Computed values

Crystal, System, Functional, Remark, Result
amorphous SiO2 surface bearing 4.1 OH groups per nm², "reaction [C2H3O2]* + HfCpCl3 → Cl* + [C2H3O2]Hf(C5H5)Cl2 (HfCpCl3 = trichloro(cyclopentadienyl)hafnium) at a full inhibitor layer of acetic acid (bound by AcOH + OH* → C2H3O2* + H2O; 3.4 per nm²), 1.45 nm² supercell, gas pressure 10 Pa", transition-state theory on rev-vdW-DF2//r2SCAN+rVV10, not checked against measurements; an unconfirmed saddle; one patch of a glass that a learned potential made; the slab has a lower form; with estimated vibrations, "log10 of the net rate per site in s⁻¹, ignoring competing reactions (150 °C) -7.3; log10 of the net rate per site in s⁻¹, ignoring competing reactions (250 °C) -6.4; log10 of the net rate per site in s⁻¹, ignoring competing reactions (350 °C) -5.8"
amorphous Si3N4 with 4.3 NH2 and 4.3 NH per nm², "reaction MoCl5 → MoCl5* (in which the surface's Si-N bond parts), 1.16 nm² cell, gas at 10 Pa", transition-state theory on optB88-vdW//r2SCAN+rVV10, "r2SCAN+rVV10 missed its lab check on sticking probabilities; includes a surface proton's move; its edge-sharing tetrahedra may be unusually reactive; one patch of a glass that a learned potential made; the product can fall back, so it assumes a further step that takes 1 s; the slab has a lower form; with estimated vibrations", "log10 of the net rate per site in s⁻¹, ignoring competing reactions (150 °C) -8.6; log10 of the net rate per site in s⁻¹, ignoring competing reactions (250 °C) -6.9; log10 of the net rate per site in s⁻¹, ignoring competing reactions (350 °C) -5.8; log10 of the net rate per site in s⁻¹, ignoring competing reactions (450 °C) -5.0"
bare Ru(0001), "reaction Ru(EtCp)2 → C14H17Ru* + H* (by C-H scission; Ru(EtCp)2 = bis(ethylcyclopentadienyl)ruthenium) at a full inhibitor layer of aniline (bound by aniline → C6H6N* + ½ H2; 1.9 per nm²), less one molecule per cell,, 1.57 nm² cell, gas at 10 Pa", transition-state theory on rev-vdW-DF2//r2SCAN+rVV10, not checked against measurements; assumes that the H is carried off; with estimated vibrations, "log10 of the net rate per site in s⁻¹, ignoring competing reactions (150 °C) 4.2; log10 of the net rate per site in s⁻¹, ignoring competing reactions (250 °C) 4.1; log10 of the net rate per site in s⁻¹, ignoring competing reactions (350 °C) 4.1"
bare W(110) surface, "reaction [C2H6N]* + Hf(MeCp)2Me(OMe) → Me* + [C2H6N]Hf(MeCp)2(OMe) (Hf(MeCp)2Me(OMe) = methoxo(methyl)bis(methylcyclopentadienyl)hafnium) at a full inhibitor layer of bis(dimethylamino)dimethylsilane (bound by SiMe2(NMe2)2 → SiC4H12N* + C2H6N*; 1.3 per nm²), 1.48 nm² supercell, gas pressure 10 Pa", transition-state theory on rev-vdW-DF2//r2SCAN+rVV10, "not checked against measurements; from a constrained structure, not a true saddle; the final products' energy is unknown; with estimated vibrations", "log10 of the net rate per site in s⁻¹, ignoring competing reactions (150 °C) -27.9; log10 of the net rate per site in s⁻¹, ignoring competing reactions (250 °C) -23.5; log10 of the net rate per site in s⁻¹, ignoring competing reactions (350 °C) -20.6"